First-principles data

Q: What does r²SCAN+U shifted to the HSE06 gap give for ZnPaMo2O8 (I-4)?
A: The refractive index at 589 nm (across c) is 2.66 and the refractive index at 589 nm (along c) is 2.72.

Q: What does r2SCAN give for RaLu$_2$F$_8$ (C2/m, No. 12)?
A: The hole mass (at 8° from [10−1]) is 3.3 m_e, the hole mass (along b) is 6.3 m_e and the hole mass (at 21° from the normal to the ab plane) is 13 m_e.

Q: What does r²SCAN+U give for SrNi2(AsO4)2·2H2O (C2/m)?
A: The energy above hull is 0.0 meV/atom and the density is 4.41 g/cm³.

Task: estimate the r2SCAN result for Ag$_4$AuZn$_{10}$ (C2/m, No. 12).
Answer: states at the Fermi level per eV per atom of its element (Ag 4d) 0.034, states at the Fermi level per eV per atom of its element (Au 5d) 0.054 and states at the Fermi level per eV per atom of its element (Zn 3d) 0.005

Q: What does r2SCAN give for Ag$_3$PtRh$_3$O$_8$ (C2/m, No. 12)?
A: The elastic constant (C46) is 2.1 GPa.

Q: What does r²SCAN+rVV10 give for La3GeP (Pmmn)?
A: The site moments (Ge) is -0.03 μB.

Q: What does r²SCAN+rVV10 give for Sr2PdPtBi4 (Amm2)?
A: The field gradient Vzz (Pd) is 2.17 ×10²¹ V/m², the field gradient's asymmetry (Pd) is 0.87, the quadrupole coupling size (Pd) is 34.6 MHz and the highest NQR line (Pd) is 9.34 MHz.

Q: What does r2SCAN give for Ca$_3$Ni$_7$Cu$_2$ (R$\bar{3}$m, No. 166)?
A: The shear modulus is 50.2 GPa, the Young's modulus is 131 GPa, the Poisson ratio is 0.31, the density is 6.34 g/cm³, the hydrostatic bulk modulus is 112 GPa and the universal anisotropy index is 0.21.

Q: What does r2SCAN give for Y$_2$PdZn (P2$_1$/m, No. 11)?
A: The quadrupole coupling size (Zn) is 15.4 MHz and the highest NQR line (Zn) is 4.63 MHz.

Q: What does r2SCAN give for Tm$_2$H$_4$Se (R$\bar{3}$m, No. 166)?
A: The energy of formation is -1.1 eV per atom.

Q: What does r2SCAN give for Y5Ni2Au (I4/mcm)?
A: The electrons per atom (filled shells, Y 4d) is 2.1, the band centre from the Fermi level (filled shells, Y 4d) is -1.74 eV, the electrons per atom (filled shells, Ni 3d) is 8.9, the band centre from the Fermi level (filled shells, Ni 3d) is -2.06 eV, the electrons per atom (filled shells, Au 5d) is 9.6 and the band centre from the Fermi level (filled shells, Au 5d) is -4.96 eV.

Q: What does r²SCAN+U give for CrF3 (P4/mbm)?
A: The largest spin moment within a sphere is 2.39 μB and the best other order less best altermagnet is -19 meV per magnetic atom.
As measured, CrF3 (R-3c) has an ordered moment of 3 μB (for Cr, 4.2 K).